{"compound": "HfTiZr₂Si₄O₁₆", "space_group": "No. 5", "method": "MACE-MPA-0 (machine-learned potential)", "isotropic shear modulus μ (Hill approximation) [GPa]": 88.02, "modulus of elasticity (Hill average) [GPa]": 231.5, "frequency of the highest optical mode at Γ in the computed cell [cm-1]": 863.5, "enthalpy of mixing ΔH_mix from the I4̄ end members HfZrSi₂O₈ and TiZrSi₂O₈ [meV per atom]": 1.374}
{"compound": "Cu₂InScO₄", "space_group": "No. 164", "method": "DFT-PBE", "V/N [Å^3/atom]": 13.8}